Computed values

Formula; Space group; System; Method; Remark; Result
Zn0.75Cd0.25TiO3; R-3; random alloy; DFT (r2SCAN); -; "ΔH_mix 11.1 meV/atom; regular solution parameter Ω 0.295 eV per shared site; ρ_calc 5.38 g/cm³; V/V_Vegard − 1 0.2 %"
BaₓCa₁₋ₓWO₄ (x = 0.35); C2/c, #15; random solid solution; DFT (r2SCAN); -; "ΔH_mix 23.1 meV/atom; regular solution parameter Ω 0.609 eV per shared site; ρ_calc 6.23 g/cm³; V/V_Vegard − 1 0.3 %"
Ca0.5La0.5Ni2Ge2; I4/mmm; random alloy; DFT (r2SCAN); -; "ΔH_mix 2.6 meV/atom; regular solution parameter Ω 0.052 eV per shared site; ρ_calc 6.91 g/cm³; V/V_Vegard − 1 0.4 %"
MoₓTa₁₋ₓB (x = 0.233); Cmcm, #63; random solid solution; DFT (r2SCAN); -; "ΔH_mix 1.9 meV/atom; regular solution parameter Ω 0.021 eV per shared site; ρ_calc 12.97 g/cm³; V/V_Vegard − 1 0.0 %"
ZnSnₓSi₁₋ₓAs₂ (x = 0.125); I4̄2d, #122; random solid solution; r2SCAN+rVV10; -; "ΔH_mix 6.4 meV/atom; regular solution parameter Ω 0.234 eV per shared site; ρ_calc 4.87 g/cm³; V/V_Vegard − 1 0.0 %"
Ta₂V₀.₀₈₃Ni₀.₉₁₇O₆; P4₂/mnm, #136; random solid solution; r2SCAN+U; -; "ΔH_mix 0.2 meV/atom; regular solution parameter Ω 0.023 eV per shared site; ρ_calc 8.39 g/cm³; V/V_Vegard − 1 0.0 %"
SnₓS₁₋ₓO₂ (x = 0.929); P4₂/mnm, #136; random solid solution; DFT (r2SCAN); -; "ΔH_mix -18.9 meV/atom; regular solution parameter Ω -0.854 eV per shared site; ρ_calc 6.59 g/cm³; V/V_Vegard − 1 1.6 %"
CoₓMn₁₋ₓSi (x = 0.75); P2₁3, #198; random solid solution; DFT (r2SCAN); -; "ΔH_mix 27.4 meV/atom; regular solution parameter Ω 0.292 eV per shared site; net spin moment m_s 0.27 μ_B/atom; ρ_calc 6.60 g/cm³; V/V_Vegard − 1 -0.2 %"
ZnO₁₋ₓTeₓ (x = 0.022); F4̄3m, #216; random solid solution; DFT (r2SCAN); -; "ΔH_mix 26.0 meV/atom; regular solution parameter Ω 2.389 eV per shared site; ρ_calc 5.79 g/cm³; V/V_Vegard − 1 -0.3 %"
CuInₓGa₁₋ₓSe₂ (x = 0.375); I4̄2d, #122; random solid solution; DFT (r2SCAN); -; "ΔH_mix 5.0 meV/atom; regular solution parameter Ω 0.085 eV per shared site; ρ_calc 5.61 g/cm³; V/V_Vegard − 1 0.0 %"
MgₓCu₁₋ₓWO₄ (x = 0.625); P2/c, #13; random solid solution; DFT (r2SCAN); -; "ΔH_mix 8.0 meV/atom; regular solution parameter Ω 0.204 eV per shared site; ρ_calc 7.27 g/cm³; V/V_Vegard − 1 -0.8 %"
Ga0.625Mo0.375N; P63mc; random alloy; DFT (r2SCAN); The cell didn't keep the structure that is given, since its atoms lie 0.29 Å (rms) from their sites, so its values are those of a distorted form; "ΔH_mix 169.7 meV/atom; regular solution parameter Ω 1.448 eV per shared site; ρ_calc 6.53 g/cm³; V/V_Vegard − 1 2.8 %"
AlₓIr₁₋ₓF₃ (x = 0.25); R3̄c, #167; random solid solution; DFT (r2SCAN); -; "ΔH_mix 21.1 meV/atom; regular solution parameter Ω 0.451 eV per shared site; ρ_calc 7.38 g/cm³; V/V_Vegard − 1 -0.5 %"
ScGe₁₋ₓGaₓ (x = 0.267); Cmcm, #63; random solid solution; DFT (r2SCAN); -; "ΔH_mix -18.0 meV/atom; regular solution parameter Ω -0.185 eV per shared site; net spin moment m_s 0.00 μ_B/atom; ρ_calc 5.03 g/cm³; V/V_Vegard − 1 -0.1 %"
InₓCa₁₋ₓTe (x = 0.233); Fm3̄m, #225; random solid solution; r2SCAN+rVV10; -; "ΔH_mix 52.1 meV/atom; regular solution parameter Ω 0.582 eV per shared site; ρ_calc 4.85 g/cm³; V/V_Vegard − 1 1.0 %"
GeₓPb₁₋ₓTe (x = 0.857); R3m, #160; random solid solution; r2SCAN+rVV10; -; "ΔH_mix 17.4 meV/atom; regular solution parameter Ω 0.284 eV per shared site; ρ_calc 6.40 g/cm³; V/V_Vegard − 1 1.3 %"
Nb3Te0.75Sb0.25; Pm-3n; random alloy; DFT (r2SCAN); -; "ΔH_mix -6.3 meV/atom; regular solution parameter Ω -0.134 eV per shared site; ρ_calc 9.19 g/cm³; V/V_Vegard − 1 -0.2 %"
LuVₓNi₁₋ₓO₃ (x = 0.625); Pnma, #62; random solid solution; r2SCAN+U; -; "ΔH_mix -77.5 meV/atom; regular solution parameter Ω -1.653 eV per shared site; net spin moment m_s 0.33 μ_B/atom; ρ_calc 8.53 g/cm³; V/V_Vegard − 1 0.8 %"
SnₓY₁₋ₓTe (x = 0.233); Fm3̄m, #225; random solid solution; r2SCAN+rVV10; The cell didn't keep the structure that is given, since its atoms moved up to 1.5 Å from their sites, so its values are those of a distorted form; "ΔH_mix -16.9 meV/atom; regular solution parameter Ω -0.189 eV per shared site; ρ_calc 6.05 g/cm³; V/V_Vegard − 1 3.8 %"
ZnₓCd₁₋ₓTe (x = 0.9); P6₃mc, #186; random solid solution; r2SCAN+rVV10; -; "ΔH_mix 4.0 meV/atom; regular solution parameter Ω 0.090 eV per shared site; ρ_calc 5.71 g/cm³; V/V_Vegard − 1 0.0 %"
SnTe₁₋ₓSbₓ (x = 0.267); Fm3̄m, #225; random solid solution; r2SCAN+rVV10; -; "ΔH_mix 17.7 meV/atom; regular solution parameter Ω 0.181 eV per shared site; ρ_calc 6.67 g/cm³; V/V_Vegard − 1 -1.0 %"
ScₓMg₁₋ₓNi₂Sn (x = 0.75); Fm3̄m, #225; random solid solution; DFT (r2SCAN); -; "ΔH_mix 5.5 meV/atom; regular solution parameter Ω 0.118 eV per shared site; ρ_calc 7.73 g/cm³; V/V_Vegard − 1 0.2 %"
Nb3Te0.25Bi0.75; Pm-3n; random alloy; DFT (r2SCAN); -; "ΔH_mix -5.1 meV/atom; regular solution parameter Ω -0.110 eV per shared site; ρ_calc 10.24 g/cm³; V/V_Vegard − 1 -0.1 %"
V0.233Nb0.767B; Cmcm; random alloy; DFT (r2SCAN); -; "ΔH_mix 44.2 meV/atom; regular solution parameter Ω 0.494 eV per shared site; ρ_calc 7.15 g/cm³; V/V_Vegard − 1 0.9 %"
RhAl₁₋ₓZnₓ (x = 0.767); Pm3̄m, #221; random solid solution; DFT (r2SCAN); -; "ΔH_mix -33.8 meV/atom; regular solution parameter Ω -0.378 eV per shared site; ρ_calc 9.99 g/cm³; V/V_Vegard − 1 -0.2 %"
Cu₂Cd₀.₁Zn₀.₉GeTe₄; I4̄2m, #121; random solid solution; r2SCAN+rVV10; -; "ΔH_mix 0.5 meV/atom; regular solution parameter Ω 0.041 eV per shared site; ρ_calc 6.02 g/cm³; V/V_Vegard − 1 0.0 %"
Ti₂.₂₅Ta₀.₇₅AlC₂; P6₃/mmc, #194; random solid solution; DFT (r2SCAN); -; "ΔH_mix -27.1 meV/atom; regular solution parameter Ω -0.289 eV per shared site; ρ_calc 6.36 g/cm³; V/V_Vegard − 1 0.1 %"
Pb0.633Hg0.367Te; Fm-3m; random alloy; r2SCAN+rVV10; -; "ΔH_mix 25.0 meV/atom; regular solution parameter Ω 0.215 eV per shared site; ρ_calc 8.36 g/cm³; V/V_Vegard − 1 4.3 %"
Cu₂.₆₆₇Ag₀.₃₃₃AsS₄; Pmn2₁, #31; random solid solution; DFT (r2SCAN); -; "ΔH_mix 7.9 meV/atom; regular solution parameter Ω 0.212 eV per shared site; ρ_calc 4.57 g/cm³; V/V_Vegard − 1 0.0 %"
VₓHf₁₋ₓB₂ (x = 0.5); P6/mmm, #191; random solid solution; DFT (r2SCAN); -; "ΔH_mix 77.0 meV/atom; regular solution parameter Ω 0.924 eV per shared site; ρ_calc 8.49 g/cm³; V/V_Vegard − 1 1.3 %"
BeTe₁₋ₓSeₓ (x = 0.754); F4̄3m, #216; random solid solution; DFT (r2SCAN); -; "ΔH_mix 27.6 meV/atom; regular solution parameter Ω 0.298 eV per shared site; ρ_calc 4.49 g/cm³; V/V_Vegard − 1 0.2 %"
Mg0.489Zn0.511Te; F-43m; random alloy; r2SCAN+rVV10; -; "ΔH_mix 16.6 meV/atom; regular solution parameter Ω 0.133 eV per shared site; ρ_calc 4.69 g/cm³; V/V_Vegard − 1 0.0 %"